DFT results

Formula; Symmetry; Theory; Remark; DOS within ~0.2 eV of EF [states/eV per atom]; Highest spin moment of any atom [Bohr magnetons]; Largest single-atom μ_orb (magnitude) [Bohr magnetons]
BaYFeNiO5; P4mm; PBEsol+SOC; doubtful; 0.473; 3.378; 0.082